Calculated properties

crystal; space group; case; functional; remark; result
La4YGa5 intermetallic; P4/mmm; (110) surface, film thickness 10.3 Å; r2SCAN; -; D(E) averaged from about 0.2 eV below to about 0.2 eV above EF 0.662 states/eV per atom
Ca3InNSb2; Immm; tellurium-on-antimony substitution (Te_Sb), 1 out of 10; r2SCAN; -; "length of lattice vector a 4.597 Å; b-axis length 4.742 Å; c-axis lattice parameter 16.04 Å; mean distance between the dopant and its 9 nearest neighbours 3.355 Å; ΔV/V (per-atom volumes) 0.594 %"
hexagonal InGaO3; -; rhodium-on-indium substitution (Rh_In), 1 out of 6; r2SCAN; -; substitution energy E_sub 2.36 eV
InGa3P2As2; Pmm2; neutral H interstitial, 32-atom cell; r2SCAN; -; maximum host-atom displacement Δr_max 0.429 Å
beta-Ga2O3; C2/m; Ni substituting for Ga (6-fold site), 12.5% Ni; HISS; -; "calculated highest occupied to lowest unoccupied eigenvalue gap 3.151 eV; total magnetic moment per cell 1 Bohr magnetons; highest spin magnetic moment among all atomic sites 0.895 Bohr magnetons"
ZrVMn4; F-43m; neutral Zr vacancy, 24-atom cell, from the pure elements; PBEsol; -; formation energy 3.61 eV
ScIrCoB2; I-4m2; neutral Sc vacancy, 25-atom cell, from the pure elements; OFR2; doubtful: it includes the strain energy of another functional's geometry; formation energy 4.32 eV
NiAu4 intermetallic; I4/m; -; r2SCAN-L; -; D(E) averaged from about 0.2 eV below to about 0.2 eV above EF 0.480 states/eV per atom
K2MgZrSe2S2; P2/m; -; PBEsol; -; electron band mass 0.58 m_0
cadmium sulfide CdS; Cm; arsenic-on-sulfur substitution (As_S) (site 4 of 6), 1 out of 24; r2SCAN; doubtful: the moment doesn't fit the electron count, so bands are partly filled on this k-mesh; "total magnetic moment per cell 0.778 Bohr magnetons; highest spin magnetic moment among all atomic sites 0.289 Bohr magnetons"
LaPd6Bi intermetallic; P4/mmm; neutral palladium vacancy (V_Pd) (next to 4 La and 8 Pd), 32-atom cell, chemical potentials of the pure elements; HSE06; doubtful: it includes the strain energy of another functional's geometry; formation energy 1.54 eV
(110)-oriented Na5Cl4Br surface; C2/m; film thickness 11.4 Å; r2SCAN+D4; -; E_vac − E_VBM 6.61 eV
RhPdAgIn intermetallic; F-43m; -; MACE-MPA-0 (machine-learned potential); -; "Hill shear modulus 34.40 GPa; polycrystalline Young's modulus (Hill) 94.85 GPa; C11 142.3 GPa; C12 124.2 GPa; C44 76.53 GPa; Poisson's ratio (Voigt–Reuss–Hill average) 0.379"
RbPS3; Immm; (110) surface, 10.7 Å film; HSE06; -; "average nearest-neighbour interatomic distance 2.304 Å; height difference between the highest and lowest nuclei in the film 8.098 Å; separation of the closest pair of atoms 1.968 Å"
Au2Cu3 intermetallic; -; (001)-oriented slab, around 15 angstroms thick, outermost gold swapped out for silver; HSEsol+SOC; -; calculated Eg 0.00 eV
Rb2Li2ZnCdSe4; C222; -; HSE06; -; mean atomic volume 26.1 A^3/atom
Ca4PtAu intermetallic; -; (101)-oriented slab, around 12 Å thick, {111} surface in the parent cubic setting, substitutional Sr on the outermost Ca sites; HSE06; -; work function 2.51 eV
Rb2AgLiTe2; P-4m2; -; PET-MAD-S 1.6 (machine-learned potential); -; bulk elastic modulus 22 GPa
BaMg intermetallic; -; (101)-oriented slab, approximately 12 Å thick; HSE06; -; calculated Eg 0.00 eV
IrCo5 intermetallic; P-62m; (10-10) surface, film thickness 7.5 Å; PBEsol+DMFT; -; "largest long-lived d-shell local moment in the paramagnetic state 1.413 Bohr magnetons; largest instantaneous d-shell magnetic moment 1.830 Bohr magnetons; effective mass enhancement 2.912"
YCu4Ga intermetallic; Cmmm; neutral interstitial yttrium (Y_i), periodic cell with 36 atoms; PBEsol; -; maximum host-atom displacement Δr_max 1.985 Å
Co5B2Si; Fmmm; iron-on-cobalt substitution (Fe_Co) (3-fold site), 1 out of 20; PBEsol; -; substitution energy E_sub -0.02 eV
Ti3Fe5RuGe3; Imm2; -; WC; doubtful: it includes the strain energy of another functional's geometry; E_f -0.51 eV/atom
titanium germanide TiGe; Cmcm; (001) surface, film thickness 12.8 Å; r2SCAN; -; "average nearest-neighbour interatomic distance 2.561 Å; height difference between the highest and lowest nuclei in the film 11.43 Å; separation of the closest pair of atoms 2.526 Å"